DFT results

Task: estimate the r²SCAN and r²SCAN+rVV10 result for rhombohedral CaSrTe2 (No. 166).
Answer: ε_s 10.7